K2NbO6Ta (#123) by SevenNet-0 (machine-learned potential) -> mean atomic volume 13.2 Å^3/atom
HfO3Sr (#38) by HSE06@PBE -> theoretical band gap 5.60 eV [experimental value: HfO3Sr (cubic perovskite, Pm-3m): band gap 6.1 eV]
Cd5S2Se2Te (#160) by RPBE -> mean atomic volume 31.1 Å^3/atom
GaTe, 2D sheet, in-plane εxx = εyy = +2% by revPBE -> theoretical lowest direct bandgap 1.487 eV
HfZrNi2Si4 (Pm), +0.75% biaxial strain in the (001) plane by GGA-PBE -> average DOS within approximately ±0.2 eV of the Fermi level 0.293 states/eV per atom
F7K2MnRb (#127) by PBE+U -> magnetic moment 0.27 μB/atom
NiCoAl (F-43m) by EAM (force field) (remark: without LO-TO splitting) -> highest Γ-point phonon frequency 282 cm^-1
Ge2LaPd2 (#139) by GGA-PBEsol -> average DOS within approximately ±0.2 eV of the Fermi level 0.550 states/eV per atom